Simulation summary

## orthorhombic ZnMgGa₂Al₂O₈ (Imm2)
PBE+D3(BJ) results
remark: doubtful: it includes the strain energy of another functional's geometry
ΔE_f: -2.42 eV per atom